First-principles data

revTPSS run on InPt (P63/mmc) finished: energy of formation = -0.43 eV/atom